* ScAs in P63/mmc, (10-12) surface: r²SCAN vacuum work function 4.0 eV